Calculated properties

According to vdW-DF2, B2H6 on clean Co(0001) (coverage 1.19 per nm², reacted: split into B2H5 (on Co) and H (on Co), 2 B-H bonds opened) has a shortest B-Co bond length between adsorbate and surface of 2.18 angstrom. According to rev-vdW-DF2, BN adsorbed on the Co/Si-terminated CoSi(100) surface has a minimum adsorbate–surface B–Co distance of 1.93 angstrom, a minimum adsorbate–surface B–Si distance of 2.17 angstrom, a minimum adsorbate–surface N–Si distance of 1.80 angstrom, a minimum adsorbate–surface N–Co distance of 2.07 angstrom and a B–N bond distance in the adsorbate of 1.38 angstrom.